* Li3NbO4 (Pmn2_1): r2SCAN+rVV10 crystal density 3.36 g/cm^3, decomposition energy (negative if stable) 38 meV per atom, cohesive energy (E_coh) 5.50 eV per atom
* Cs2AuCl6 (Cmmm): rev-vdW-DF2 crystal density 3.86 g/cm^3, decomposition energy (negative if stable) 49 meV per atom, DOS(E_F) 0.06 per eV per atom
* defect stannite ZnIn2Se4 (I-42m): r2SCAN+rVV10 crystal density 5.39 g/cm^3, cohesive energy (E_coh) 3.28 eV per atom [expt.: ZnIn2Se4 (defect chalcopyrite, I-4): density 5.44 g/cm³]
* CsTa(BO3)2 (R3m): r²SCAN crystal density 4.53 g/cm^3, cohesive energy (E_coh) 6.55 eV per atom
* LiNbPd6 (P63/mmc): r²SCAN crystal density 10.30 g/cm^3, decomposition energy (negative if stable) 51 meV per atom, cohesive energy (E_coh) 4.41 eV per atom, DOS(E_F) 0.69 per eV per atom
* MgTi3N4 (R-3m): r²SCAN crystal density 4.81 g/cm^3, decomposition energy (negative if stable) 2 meV per atom, DOS(E_F) 0.28 per eV per atom
* SrPbBi (P6_3/mmc): r²SCAN crystal density 8.00 g/cm^3, decomposition energy (negative if stable) 182 meV per atom, cohesive energy (E_coh) 2.80 eV per atom, DOS(E_F) 0.65 per eV per atom
* Pb3V2O8 (C2/c): r2SCAN+rVV10 crystal density 7.27 g/cm^3, decomposition energy (negative if stable) -5 meV per atom, cohesive energy (E_coh) 5.33 eV per atom
* Cu3NbO4 (Cmmm): r2SCAN+rVV10 crystal density 5.21 g/cm^3, decomposition energy (negative if stable) 161 meV per atom, cohesive energy (E_coh) 5.24 eV per atom
* KI2O5F (Pc): r²SCAN crystal density 3.86 g/cm^3, decomposition energy (negative if stable) 19 meV per atom, cohesive energy (E_coh) 2.92 eV per atom
* ZnAs2 (Pna2_1): r²SCAN crystal density 5.11 g/cm^3, decomposition energy (negative if stable) 6 meV per atom, cohesive energy (E_coh) 2.62 eV per atom [expt.: ZnAs2 (P21/c): density 5.08 g/cm³]
* BaPtZn4 (P-6m2): r2SCAN+rVV10 crystal density 8.51 g/cm^3, decomposition energy (negative if stable) 90 meV per atom, cohesive energy (E_coh) 2.87 eV per atom, DOS(E_F) 0.44 per eV per atom
* Th2CP (R-3m): r²SCAN crystal density 9.44 g/cm^3, decomposition energy (negative if stable) -5 meV per atom, cohesive energy (E_coh) 6.80 eV per atom, DOS(E_F) 0.41 per eV per atom
* Ge2(OH)Br·H2O (Cm): r2SCAN+rVV10 crystal density 3.43 g/cm^3, decomposition energy (negative if stable) 92 meV per atom, cohesive energy (E_coh) 3.59 eV per atom
* Zr2RhIrBi2 (I-42d): r2SCAN+rVV10 crystal density 11.33 g/cm^3, decomposition energy (negative if stable) 0 meV per atom, cohesive energy (E_coh) 5.89 eV per atom
* Sc4N3S (R-3m): r²SCAN crystal density 4.11 g/cm^3, decomposition energy (negative if stable) 27 meV per atom, cohesive energy (E_coh) 6.32 eV per atom, DOS(E_F) 0.16 per eV per atom
* Ra3Mg2Hg (P-3m1): r²SCAN crystal density 5.93 g/cm^3, decomposition energy (negative if stable) 51 meV per atom, cohesive energy (E_coh) 1.52 eV per atom, DOS(E_F) 0.66 per eV per atom
* NdRe6Si2 (I4/mmm): r²SCAN crystal density 14.87 g/cm^3, decomposition energy (negative if stable) 44 meV per atom, DOS(E_F) 0.47 per eV per atom
* LiRhAlSi (F-43m): r²SCAN crystal density 5.38 g/cm^3, cohesive energy (E_coh) 4.46 eV per atom, DOS(E_F) 0.236 per eV per atom
* WSCl4 (I4/m): r2SCAN+rVV10 crystal density 4.07 g/cm^3, cohesive energy (E_coh) 3.64 eV per atom [expt.: WSCl4 (P-1): density 3.76 g/cm³ (single crystal, X-ray density, X-ray diffraction)]
* LiZrGe (P-62m): r²SCAN crystal density 5.46 g/cm^3, decomposition energy (negative if stable) 83 meV per atom, cohesive energy (E_coh) 4.31 eV per atom, DOS(E_F) 0.19 per eV per atom
* K3Tl3As2 (P-62m): r2SCAN+rVV10 crystal density 5.51 g/cm^3, decomposition energy (negative if stable) 65 meV per atom, cohesive energy (E_coh) 2.29 eV per atom, DOS(E_F) 0.38 per eV per atom
* sulvanite-type Cu3TaS4: r²SCAN crystal density 5.01 g/cm^3, decomposition energy (negative if stable) -64 meV per atom, cohesive energy (E_coh) 4.65 eV per atom
* LiSc2RuC4 (Immm): r²SCAN crystal density 4.57 g/cm^3, cohesive energy (E_coh) 6.08 eV per atom, DOS(E_F) 0.46 per eV per atom
* Pb2Ge10Te11I2 (Cm): r2SCAN+rVV10 crystal density 6.35 g/cm^3, decomposition energy (negative if stable) 37 meV per atom, cohesive energy (E_coh) 3.24 eV per atom
* W(PO4)N (Cmc2_1): GGA-PBEsol crystal density 4.82 g/cm^3
* CdGeN2 (I-42d): r²SCAN crystal density 6.78 g/cm^3, decomposition energy (negative if stable) 10 meV per atom, cohesive energy (E_coh) 3.73 eV per atom
* Rh3InPbS2 (R-3m): r²SCAN crystal density 8.96 g/cm^3, cohesive energy (E_coh) 4.50 eV per atom, DOS(E_F) 0.025 per eV per atom
* AuPb2 (Pa-3): r²SCAN crystal density 11.94 g/cm^3, decomposition energy (negative if stable) 62 meV per atom, cohesive energy (E_coh) 3.04 eV per atom, DOS(E_F) 0.58 per eV per atom
* Li3VO4 (Pmn2_1): r2SCAN+rVV10 crystal density 2.73 g/cm^3, decomposition energy (negative if stable) -151 meV per atom, cohesive energy (E_coh) 5.22 eV per atom
* CuI (P3m1): r2SCAN+rVV10 crystal density 5.95 g/cm^3, decomposition energy (negative if stable) 52 meV per atom, cohesive energy (E_coh) 2.93 eV per atom [expt.: CuI (F-43m): cohesive energy 2.65 eV per atom; CuI (cubic, F-43m): density 5.67 g/cm³ (298 K)]
* Sr2Pd2GeP (P-6m2): r2SCAN+rVV10 crystal density 5.93 g/cm^3, cohesive energy (E_coh) 4.31 eV per atom, DOS(E_F) 0.579 per eV per atom